Simulation summary

The recoil ejection of NH3 from the surface of initially bare β-Si3N4(10-10), then modified (added HF: 6.8 per nm²) (kick along the outward normal to the group NH3 as a whole, which has no covalent bonds to the surface and whose N lies 0.69 Å below the highest atom, 1.32 nm² cell at 0 K) was studied in r2SCAN molecular dynamics (remark: not checked against measurements), where its outward E_kin of NH3 after escape (estimate for 0.6378 eV recoil) equals 0.16 eV and its outward E_kin of NH3 after escape (estimate for 1.063 eV recoil) equals 0.58 eV.